SrHfO3 (perovskite, 8 f.u.) with W-for-Hf substitution (×1) and Sr vacancy (×1), minimum-energy configuration among those sampled, fully optimized, P1 symmetry, a ≤ b ≤ c in pseudocubic notation by PBEsol on r2SCAN+rVV10 geometries (remark: not checked against measurements) -> mean Born effective charge of W along a 8.15 e, mean Born effective charge of W along b 7.97 e, mean Born effective charge of W along c 7.91 e, mean Born effective charge of O along a -2.78 e, mean Born effective charge of O along b -2.77 e, mean Born effective charge of O along c -2.81 e